DFT results

formula & symmetry & theory & result \\
\hline
KAsP2O8 & No. 147 & r²SCAN shifted to the HSE06 gap & threshold energy for direct absorption of 1 per micrometer 5.79 eV; calculated optical absorption onset relative to Eg 0.30 eV; threshold energy for direct absorption of 10 per micrometer 5.93 eV; direct absorption coefficient at 589 nm 0.00 per μm; ideal PCE at 0.5 μm absorber thickness (direct transitions only) 0.0 % \\
ZrRh5P & P4/mmm & r2SCAN meta-GGA & avg. Bader vol. (Zr) 11.7 Å^3; avg. Bader vol. (Rh) 15.9 Å^3; avg. Bader vol. (P) 11.6 Å^3 \\
Ba4LaO5 & I4 & r2SCAN meta-GGA & stiffness matrix element C11 132 GPa; stiffness matrix element C12 51.3 GPa; stiffness matrix element C13 48.8 GPa; stiffness matrix element C33 116 GPa; stiffness matrix element C44 36.7 GPa; stiffness matrix element C66 42.5 GPa \\
C9H7N3O & No. 15 & HSE06 hybrid DFT & calculated bandgap 3.59 eV \\
YPd9Sn2 & P4/mmm & r2SCAN meta-GGA & small-sphere absorption in water over the 400–700 nm range 14 μm²/μm³; small-sphere absorption in water over the 700–1350 nm range 3.5 μm²/μm³ \\
Ga4LaCa2 & No. 71 & r2SCAN meta-GGA & mean atomic volume 25.4 Å³ per atom \\
Ru3Dy2Ge5 & No. 72 & r2SCAN meta-GGA & formation enthalpy -0.69 eV/atom \\
InScTl2F6 & No. 148 & r2SCAN meta-GGA & shortest Sc–F bond length 2.02 Å; shortest In–F bond length 2.68 Å; shortest Tl–F bond length 2.78 Å \\
PtCoF6 & No. 148 & r²SCAN+U & effective mass of electrons in the (001) plane 4.9 mₑ; electron m* (∥ c) 2.5 mₑ \\
Zn4SiS6 & Cc & r2SCAN meta-GGA & Vzz(Si) 0.61 ×10²¹ V/m²; asymmetry parameter η of the Si EFG tensor 0.06 \\
Ga6SnTe10 & C2 & r²SCAN+rVV10 & Te 5s orbital occupancy per atom 1.7; Te 5s-band center vs. VBM (occupied states) -11.02 eV; Te 5p orbital occupancy per atom 4.2; Te 5p-band center vs. VBM (occupied states) -2.65 eV \\
Pd2Ni2TiZrHfAs4 & No. 6 & r2SCAN meta-GGA & shortest Ni–As bond length 2.33 Å; shortest Pd–As bond length 2.44 Å; shortest Zr–As bond length 2.60 Å; shortest Ti–As bond length 2.62 Å; shortest Hf–As bond length 2.69 Å \\
Ti2Ni9Al & P4/mmm & r2SCAN meta-GGA & Al NQCC (absolute value) 0.143 MHz; highest pure quadrupole resonance frequency of aluminum 0.043 MHz \\
Mo2V & No. 139 & r2SCAN meta-GGA & unscreened Drude plasma energy 7.24 eV; lowest bare plasma energy over all polarisations 7.04 eV; energy of the lowest plasmon mode 11.20 eV; solar absorptance αs (opaque) 34 %; daylight transmittance of a 10 nm film 14 %; spectral width of the hyperbolic regime 0.00 eV \\
TaCr2Ba3O9 & No. 40 & r²SCAN+U & electron m* (∥ c) 1.9 mₑ; me* along b 3.1 mₑ \\
CaZn3C4O12 & No. 155 & r2SCAN meta-GGA & Zn NQCC (absolute value) 3.01 MHz; highest pure quadrupole resonance frequency of zinc 0.880 MHz \\
Al2Cs2Sb2O7 & No. 164 & r2SCAN meta-GGA & electron density-of-states effective mass 1.2 mₑ; electron effective density of states (Nc) at room temperature 3.5e+19 cm^-3; E_CB2 − E_CB1 1.23 eV; effective hole mass 10 mₑ; density of states effective mass of holes 24 mₑ; NV (300 K) 3e+21 cm^-3 \\
Ti6PtSn & Pm-3 & r2SCAN meta-GGA & saturation magnetic polarisation Js 0.041 T; spin polarization at EF -5 % \\
Al9CaSr4 & No. 166 & r2SCAN meta-GGA & avg. Bader vol. (Sr) 20.0 Å^3; avg. Bader vol. (Ca) 18.6 Å^3; avg. Bader vol. (Al) 27.7 Å^3 \\
RhPuH3 & No. 221 & r2SCAN meta-GGA & formation enthalpy -0.51 eV/atom \\
AgPtPdMg & No. 47 & r2SCAN meta-GGA & calculated bandgap 0.00 eV \\
CaSrSi & No. 62 & r²SCAN shifted to the HSE06 gap & refractive index extrapolated to infinite wavelength 3.51; high-frequency relative permittivity 12.3; refractive index n (λ = 589 nm) 4.30; long-wavelength refractive-index anisotropy 0.014; birefringence at 589 nm 0.888; threshold energy for direct absorption of 1 per micrometer 0.89 eV \\
CrVF5 & C2/c & r²SCAN+U & ⟨μ_spin(Cr)⟩ including induced moments 4 Bohr magnetons; ⟨μ_spin(V)⟩ including induced moments 2 Bohr magnetons \\
AlMgAg2Se4 & No. 82 & r²SCAN+rVV10 & real part of the dielectric constant at a wavelength of 633 nm 3.7; optical dielectric constant (imaginary part, 633 nm) 1.3 \\
Ti3MgLa4O12 & No. 2 & r²SCAN+U & effective electron mass at 26° to the b* axis 3.6 mₑ; electron mass 14° off the [011] direction 4.6 mₑ; electron m* at 17° relative to the a axis 8.6 mₑ \\
AlCo6Sc12 & No. 204 & r2SCAN meta-GGA & Vzz(Sc) 1.93 ×10²¹ V/m²; asymmetry parameter η of the Sc EFG tensor 0.81; Sc NQCC (absolute value) 10.3 MHz; highest pure quadrupole resonance frequency of scandium 2.05 MHz; Vzz(Co) 5.17 ×10²¹ V/m²; asymmetry parameter η of the Co EFG tensor 0.77 \\
Pd3Mn2Sb & No. 164 & r2SCAN meta-GGA & mean atomic volume 16.1 Å³ per atom \\
Sr4As2N & No. 139 & r²SCAN+rVV10 & real part of the dielectric constant at a wavelength of 633 nm 4.9; optical dielectric constant (imaginary part, 633 nm) 0.63 \\
GaCo2Hf2 & No. 71 & r2SCAN meta-GGA & mean atomic volume 15.6 Å³ per atom \\
MgSb2 & Immm & r²SCAN+rVV10 & ε″ (interband, 0.5 eV) 39; ε″ (interband, 0.75 eV) 44; ε″ (interband, 1 eV) 42; ε″ (interband, 1.25 eV) 35; ε″ (interband, 1.5 eV) 35; ε″ (interband, 2 eV) 29 \\
C15H17Br2FeN2O3 & No. 2 & r²SCAN+rVV10 & formation enthalpy -0.19 eV/atom \\
SrPt2Zn2 & I4/mmm & r2SCAN meta-GGA & plasma energy 4.19 eV; rms electron group velocity at EF 6.93 ×10⁵ m/s; λ × ρ0 21.4 ×10⁻¹⁶ Ω m²; ωp,min 2.16 eV; ωp,max 4.90 eV; ρλ product along the best axis 15.9 ×10⁻¹⁶ Ω m² \\